Q: What does HSE06 give for Hf substituting for Nb in Nb2Zn3Ga (R-3m) (1 in 8)?
A: The substitution energy is 0.0 eV.

Q: What does r2SCAN give for an iron dopant on a boron site (Fe_B) in zinc-blende BP (1 in 27)?
A: The substitution energy is 3.1 eV.

Q: What does PBEsol give for H substituting for F (site 3 of 4) in Ba2WO3F4 (Cc) (1 in 16)?
A: The substitution energy is 5.0 eV.

Task: estimate the r2SCAN result for a tin dopant on an aluminum site (Sn_Al) (site 9 of 9) in Al9 In1 Sb10 (No. 1) (1 in 18).
Answer: substitution energy 1.4 eV

Task: estimate the PBEsol result for Sb substituting for Ta (site 1 of 2) in SrTa4O11 (P6322) (1 in 8).
Answer: substitution energy 5.3 eV

Task: estimate the PBEsol result for a magnesium dopant on a zinc site (Mg_Zn) in N2 Sc3 Zn1 (No. 194) (1 in 8).
Answer: substitution energy 0.4 eV

Task: estimate the r²SCAN+SOC result for a carbon dopant on a phosphorus site (C_P) (8-fold site) in Cu2 La2 P3 (No. 2) (1 in 12) (remark: doubtful: it includes the strain energy of another functional's geometry).
Answer: substitution energy 3.3 eV

Task: estimate the PET-OMat-S (machine-learned potential) result for a nickel dopant on a cobalt site (Ni_Co) in B1 Co1 (No. 141) (1 in 16).
Answer: substitution energy 0.2 eV